Calculated properties

When the reaction O-H* + AlMe2(OiPr) → O-AlMe(OiPr)* + CH4 (first ligand exchange) on Ge(100)-(2×1), with one OH and one H on each dimer, and every OH on the same side of the row (1.28 nm² cell) is calculated with r²SCAN+rVV10 (remark: this method missed its lab check on barriers), the energy barrier measured from the adsorbed state is 0.94 eV, the transition-state energy relative to the separated reactants is -1.00 eV and the reverse barrier from the adsorbed products is 1.28 eV.
We ran HSE06 on r²SCAN geometries on an O atom (bonded to 4 In; 2.76 Å from the defect) (the lower in coupling of 2 such) at an O vacancy (charge +2; the missing O was bonded to 4 In; nearest metals In at 2.3 Å, In at 2.4 Å, In at 2.5 Å, In at 2.8 Å and Zn at 3.4 Å) in amorphous indium zinc oxide with an atomic In:Zn ratio of 2:1 (remark: such values missed their lab check; a learned potential made the glass) and found that its ¹⁷O quadrupolar coupling constant C_Q is -2.27 MHz.
When the ligand transfer F* + SiHCl3 → Cl* + SiHFCl2, which hands Cl to a top La atom (originally bonded to 9 F) on LaF3(0001) (1.33 nm² cell) is calculated with RPBE//r²SCAN+rVV10 (remark: r2SCAN+rVV10 missed its lab check on barriers; a higher saddle may lie on the way; other bonds change too), the energy barrier from the adsorbed state is 0.01 eV, the transition-state energy relative to the separated reactants is 0.52 eV and the reverse barrier from the adsorbed products is 0.48 eV.
When the vacancy-sulfur pair (Vac$_{\mathrm{Ga}}$–S$_{\mathrm{P}}$) in cubic gallium(III) phosphide (lowest-energy configuration for each charge state) is calculated with HSE06 (remark: not checked against measurements), the (-1/-2) charge transition level above the VBM at -1.5% hydrostatic volume change is 0.839 eV, the (-1/-2) charge transition level above the VBM at +1.5% hydrostatic volume change is 0.873 eV, the (-1/-2) transition level above the valence band maximum under +2% biaxial (001) in-plane strain, for the lowest-energy orientation is 0.783 eV, the CTL (-1/-2) from the valence band edge at -1% strain, [110] uniaxial loading, most favourable orientation is 0.825 eV and the CTL (-1/-2) from the valence band edge at +1% strain, [110] uniaxial loading, most favourable orientation is 0.843 eV.
We ran r²SCAN+rVV10 on phosphorus (Cmce) (black phosphorus structure, a < c < b, uniaxial tension along [010], other stresses relaxed) and found that its separation of the neighboring phosphorus atoms pulled apart most under tensile loading to 0% strain is 2.249 Å, its separation of the neighboring phosphorus atoms pulled apart most under tensile loading to 1% strain is 2.251 Å, its separation of the neighboring phosphorus atoms pulled apart most under tensile loading to 2.5% strain is 2.252 Å and its separation of the neighboring phosphorus atoms pulled apart most under tensile loading to 5% strain is 2.254 Å.
We ran r²SCAN with a full core hole on an O atom (neighbours Ga at 1.82 Å (which has 4 O), Zn at 1.90 Å (4 O), In at 2.18 Å (5 O); 3.05 Å from the defect) at an O vacancy (charge 0; the missing O was bonded to 2 Ga and 1 Zn; nearest metals Ga at 1.7 Å, Ga at 1.7 Å, Zn at 2.8 Å, Ga at 3.2 Å and Ga at 3.3 Å) in a-InGaZnO (In:Ga:Zn = 1:3:2) (remark: such values missed their lab check; a learned potential made the glass) and found that its ΔE$_{onset}$ (O K-edge XAS, relative to the same atom without the defect) is -0.14 eV and its shift in the center of gravity of the O K-edge absorption relative to the same atom without the defect is 0.03 eV.
We ran rev-vdW-DF2 on NH2NH adsorbed on Ru(10-15) precovered with 1.8 PhEt per nm² (1.69 nm² cell, PhEt: ethylbenzene) and found that its closest N(ads)–Ru(surf) contact is 2.14 Å, its N-H bond length of the adsorbed species is 1.03 Å and its intra-adsorbate N–N bond length is 1.45 Å.
When gaseous AuS (name: gold monosulfide) is calculated with binary-encounter-Bethe (BEB) theory on G0W0 levels//ωB97X-D3(BJ) (remark: not checked against measurements), the total electron-impact ionization cross section Q$_{ion}$(70 eV) is 10.6 Å², the total electron-impact ionization cross section Q$_{ion}$(100 eV) is 10.2 Å², the total electron-impact ionization cross section Q$_{ion}$(200 eV) is 8.07 Å², the total electron-impact ionization cross section Q$_{ion}$(500 eV) is 4.75 Å² and the total electron-impact ionization cross section Q$_{ion}$(1000 eV) is 2.89 Å².
When BN in the cubic F-43m structure with 1.56% of the N atoms replaced by Si (1.3×10²¹ cm⁻³) (periodic doping, neutral charge state, lattice vectors held at pristine r2SCAN values, 3m symmetry at the dopant, SOC off) is calculated with TASK on r²SCAN geometries (remark: not checked against measurements; another form is close in energy, and other methods may prefer it), the computed mean energy of the lowest majority-spin impurity band in the gap above the valence band edge is 1.34 eV, the computed E$_{min}$(IB, majority spin) − E$_{VBM}$ for the lowest in-gap impurity band is 1.11 eV, the computed top of the lowest impurity band in the majority-spin channel in the band gap, measured from the valence band maximum is 1.68 eV, the occupation of the lowest in-gap majority-spin impurity band is 100 %, the localization on Si of the lowest majority-spin impurity band in the gap is 25 % and the share on Si's neighbours of the lowest majority-spin impurity band in the gap is 31 %.
When the etch step (*N)2(*NH)SiF + HF(g) + HF(g) → (*N)2SiF2 + *NH2 + HF(g) (HF breaking the Si-N back bond (to *NH), with a second HF as the proton's relay) on Si$_{3}$N$_{4}$ (amorphous, surface NH$_{2}$: 4.3 nm⁻², surface NH: 4.3 nm⁻²) (site: Si, initial bonds: F 1.61 Å, N 1.70 Å, N 1.78 Å, N 1.82 Å, bond broken: 1.70 Å, cell area: 1.16 nm²) is calculated with RPBE//r²SCAN+rVV10 (remark: not checked against measurements; its edge-sharing tetrahedra may be unusually reactive; one patch of a glass that a learned potential made; one site of one small amorphous model; the path runs on past a lower adduct; the surface is metastable, as it has a lower form), the overall reaction energy (isolated reactants to isolated products) is 1.71 eV, the energy of the adsorbed products relative to the separated reactants is 1.39 eV and the desorption energy E$_{des}$ of the volatile product is 0.32 eV.
When a vacancy of Al next to interstitial H in zinc-blende AlAs (F-43m) (charge 0, C3v symmetry, atom: the defect's H, with 1 As as neighbours) is calculated with r2SCAN (remark: the ground state's spin is unsure), the Einstein frequency along the stiffest axis (all other atoms fixed) is 2205 cm^-1, the ν̃_E (intermediate-stiffness axis, all other atoms fixed) is 548 cm^-1 and the Einstein wavenumber along the softest principal axis (all other atoms fixed) is 548 cm^-1.
We ran RPBE on the nitrogen-chlorine pair (N$_{\mathrm{S}}$–Cl$_{\mathrm{S}}$) in 2H-molybdenum(IV) sulfide (P6$_{3}$/mmc) (2H polytype, at the measured lattice, charge 0, C3v symmetry, local vibrational mode: the 3rd highest of 3, mostly of atoms other than the defect's N, in a phonon gap) (remark: its lab check passed, but had no case like this) and found that its mode frequency (harmonic) is 252 cm^-1.
We ran harmonic transition-state theory on optB88-vdW//rev-vdW-DF2 on the reaction Si2H6* → 2 SiH3* on Si-terminated tetragonal WSi2(112) precovered with 9.6 CO per nm² (supercell area of 1.24 nm²) (remark: the same calculation in rev-vdW-DF2 missed its lab check on clean surfaces' barriers; the surface itself rearranges; the layer rearranges into a lower form than its reference; an adsorbed state may be short-lived; the layer has a lower arrangement that the search missed; the saddle has no imaginary mode on a rigid slab; counts from the reactant's rearranged layer; the top may be too high, as its layer is in a higher form than the reactant's; the search may have missed a lower arrangement of the layer; may include a further rebuilding of the surface; the layer is metastable; DFT didn't follow the whole path) and found that its log10 k$_{fwd}$ (s⁻¹) at 200 °C is -6.3, its log10 k$_{fwd}$ (s⁻¹) at 300 °C is -3.4 and its log10 k$_{fwd}$ (s⁻¹) at 400 °C is -1.3.
When a bilayer of H-WSeTe (Te-W-Se from the bottom) on H-WSeTe (Se-W-Te from the bottom) in AbA BaB stacking (stacking sequence read from the bottom up, capital letters denote anions) is calculated with optB86b-vdW (remark: not checked against measurements; sensitive to the choice of valence shells), the vdW gap d$_{vdW}$ (atomic plane to atomic plane) is 3.456 Å.
We ran HSE06 on B on Ga's site next to Fe on Ga's site in wurtzite GaN (P63mc) (charge 0, spin 5/2, about C1 symmetry, nucleus: Fe with 4 N at 1.95 to 2.02 Å, part of the defect and with the most spin) and found that its local spin population from Voronoi analysis is 4.138 electrons, its integrated s spin density inside the atomic PAW sphere is 0.017 electrons, its local p-channel spin population (PAW-sphere projection) is 0.090 electrons and its N$_{d}$↑ − N$_{d}$↓ in the atom's PAW sphere is 3.935 electrons.
We ran transition-state theory on PBEsol on Mg/Ti(0001) (single adatom, B step, triangular microfacet) (remark: the same calculation in r2SCAN+rVV10 missed its lab check on barriers; only a scale, as the barrier is under 3 kT) and found that its Γ$_{edge}$ per path for hops along the step foot at 25 °C is 3.6e+11 s⁻¹, its Γ$_{edge}$ per path for hops along the step foot at 100 °C is 5.4e+11 s⁻¹, its Γ$_{edge}$ per path for hops along the step foot at 250 °C is 8.6e+11 s⁻¹ and its Γ$_{edge}$ per path for hops along the step foot at 400 °C is 1.1e+12 s⁻¹.
We ran HSE06 on r²SCAN geometries on a Ga atom (bonded to 4 O; 3.35 Å from the defect) at an O vacancy with one H 4.0 Å away (charge -1; as H on metal; the missing O was bonded to 1 Ga and 2 Zn; the metals nearest to the vacant site are Zn at 1.4 Å, Zn at 1.7 Å, Ga at 2.1 Å, Ga at 3.1 Å and Zn at 3.2 Å) in amorphous gallium zinc oxide with an atomic Ga:Zn ratio of 1:2 (remark: such values missed their lab check; a learned potential made the glass; metals trap two of the electrons, and in HSE06 such forms are almost never as stable as charge +1; the sign means little, as η is near 1) and found that its ⁷¹Ga quadrupole coupling C_Q (eQV_zz/h) is -16.5 MHz.
We ran LAK on r²SCAN geometries on an In atom (bonded to 5 O at 2.09 to 2.32 Å) in amorphous indium gallium oxide with an atomic In:Ga ratio of 1:2 (quenched sample no. 5, free of defects) (remark: such values missed their lab check, which had only other elements; a learned potential made the glass; the sign means little, as η is near 1) and found that its ¹¹⁵In quadrupole coupling C_Q (eQV_zz/h) is 196 MHz.
When MoCl$_{5}$(a) → MoCl$_{4}$(a) + Cl(a) on the Mo(321) surface with a preadsorbed boron density of 16.2 atoms/nm² (supercell area of 1.11 nm²) is calculated with rev-vdW-DF2 (remark: this method missed its lab check on clean surfaces' barriers; the search may have missed a lower arrangement of the layer), the apparent activation energy relative to the gas-phase reactant is -4.04 eV.
We ran HSE06 ΔSCF on r²SCAN+rVV10 geometries on a surface C atom (bonded to H and 3 Si; level with the adsorbate-free surface's top heavy atom) beside reacted H2O (split into OH (on Si) and H (on C)) on bare (11$\bar{2}$0) face of 4H-SiC (adsorption density 0.93 nm⁻²) (remark: other products may be lower) and found that its C 1s core-level binding energy (CLBE, from the surface's pre-adsorption vacuum level, aligned to one measured peak) is 288.85 eV and its ΔE$_{B}$(C 1s) relative to the substrate line is 0.96 eV.
We ran RPBE on r²SCAN+rVV10 geometries on one Cd atom on a free-standing octahedral (1T) HfSe$_{2}$ monolayer missing one Se atom from its upper face (remark: the same calculation in r2SCAN+rVV10 missed its lab check) and found that its binding energy at the most stable site, relative to the free atom (positive = bound) is 0.46 eV, its transition-state energy relative to the isolated atom, for passage through the sheet is 2.42 eV, its most favourable site energy, adatom on the perfect sheet taken as zero is -0.62 eV and its energy relative to an adatom on the pristine sheet at the transition state for passing through is 2.26 eV.
We ran r2SCAN on an O vacancy in amorphous SnO2 (mean over sites) (remark: a learned potential made the glass; probably too shallow; leaves out levels buried in the valence band, so may be too shallow; some of its traps are shallow in r2SCAN, and may ionise in a larger cell) and found that its occupied defect-state KS energy minus CBM energy, charge 0 is -0.43 eV.
When the band of the bend of SiH bonded to three Si (8 modes per cell) beside the reacting site before the step SiCl4(g) → SiCl3* + Cl* (at two bonded surface atoms (bare Si and bare Si)) on Si(110) surface with all other sites capped by H (1.3 nm² surface cell) is calculated with rev-vdW-DF2 (remark: not checked against measurements), the out-of-plane IR intensity per cell is 4.7 km/mol.
When an O atom (bonded to 3 In and 1 Zn; 3.01 Å from the defect) at an O vacancy (charge +2; the missing O was bonded to 2 In and 2 Zn; nearest metals In at 2.1 Å, Zn at 2.2 Å, In at 2.6 Å, Zn at 2.8 Å and In at 3.4 Å) in a-InGaZnO (In:Ga:Zn = 5:1:3) is calculated with LAK on r²SCAN geometries (remark: such values missed their lab check; a learned potential made the glass), the ¹⁷O quadrupolar coupling constant C_Q is 1.31 MHz.
When Hf on La's site next to N on O's site in hexagonal La2O3 (P-3m1) (charge -2, on the O site with 4 La at 2.37 to 2.45 Å) is calculated with r2SCAN, the atoms-in-molecules (AIM) charge of one lanthanum atom 3.6 Å from the defect's center is 2.07 e, the mean Bader charge per atom for 2 O atoms lying 3.9 Å from the defect center is -1.38 e, the atoms-in-molecules (AIM) charge of one lanthanum atom 4.0 Å from the defect's center is 2.08 e, the atoms-in-molecules (AIM) charge of one oxygen atom 4.2 Å from the defect's center is -1.44 e, the mean Bader charge per atom for 2 La atoms lying 5.1 Å from the defect center is 2.06 e and the mean Bader charge per atom for 2 La atoms lying 5.4 Å from the defect center is 2.08 e.
When Si–C scission (cluster: Si(OH)F$_{2}$-CH$_{3}$, model for: low-k OSG, etchant: aq. NH$_{2}$O⁻) (microsolvated by 3 extra waters, 1 mol/L etchant, associative route) is calculated with PBE0-D3(BJ)/SMD//B3LYP-D4 (remark: this method missed its lab check; the change with temperature is unreliable), the log₁₀(k$_{TST}$/s⁻¹) per bond (80 °C, [etchant] = 1 M) is -4.9.
When the reaction Ta(CH3O)4(NH)* → Ta(CH3O)4* + NH* on N-terminated ε-TaN(10-11) is calculated with harmonic transition-state theory on r²SCAN+rVV10//rev-vdW-DF2 (remark: the same calculation in rev-vdW-DF2 missed its lab check on barriers), the log10 k$_{fwd}$ (s⁻¹) at 200 °C is 9.8, the log10 k$_{fwd}$ (s⁻¹) at 300 °C is 10.4, the log10 k$_{fwd}$ (s⁻¹) at 400 °C is 10.9 and the log10 k$_{b}$ (s⁻¹ per site, unit coverages) at 300 °C is 1.4.
When an In atom (bonded to 5 O; 4.00 Å from the defect) at interstitial H (charge -1; as a hydroxyl; nearest metals In at 2.6 Å, In at 2.6 Å, In at 2.7 Å, In at 2.8 Å and In at 3.1 Å) in a-InGaZnO (In:Ga:Zn = 10:1:1) is calculated with HSE06 on r²SCAN geometries (remark: such values missed their lab check, which had only other elements; a learned potential made the glass; it may ionize in a larger cell; metals trap two of the electrons, and in HSE06 such forms are almost never as stable as charge +1), the ¹¹⁵In quadrupole coupling C_Q (eQV_zz/h) is 277 MHz.
We ran r²SCAN+rVV10//rev-vdW-DF2 on the surface dissociation step CH$_{3}$* + * → CH$_{2}$* + H* on Al/Ru-terminated RuAl(110) (remark: the same calculation in rev-vdW-DF2 missed its lab check; the slab's lower magnetic state isn't used) and found that its E$_{TS}$ − E$_{IS}$, with the adsorbed reactant as initial state is 0.31 eV.
When Bi migration by the vacancy mechanism in Ni2Si (Pnma) (starting from Bi on Ni's site and a vacancy of Ni, whose lowest pair has Bi moved to Si's site, axes b < a < c) is calculated with r2SCAN (remark: this method missed its lab check; an upper bound), the Q at fixed vacancy concentration is 0.70 eV.
We ran RPBE on r²SCAN geometries on Hf_Ir substitutional defect in amorphous Ir$_{45}$Ta$_{55}$ (site-averaged) (remark: not checked against measurements; a learned potential made the glass; only 1 site gave a value; sites were chosen for an easy hop of the host's atom) and found that its solute–vacancy binding energy for an adjacent Ir vacancy (positive = attraction) is -0.06 eV.
We ran HSE06 on r²SCAN geometries on an O atom (bonded to 1 In and 3 Zn; to 1 In and 2 Zn without the defect; 2.71 Å from the defect) at interstitial H (charge +1; as a hydroxyl; nearest metals Zn at 2.2 Å, Zn at 2.4 Å, Zn at 2.6 Å, Zn at 2.7 Å and In at 2.8 Å) in amorphous indium zinc oxide with an atomic In:Zn ratio of 1:5 (remark: such values missed their lab check; a learned potential made the glass) and found that its ¹⁷O quadrupolar coupling constant C_Q is 2.53 MHz.